DFT results

When La2PbSnS6 (P2_1/c) (uniaxially strained by -2.4% along [100]) is calculated with PBEsol, the average volume per atom is 24.3 Å³/atom.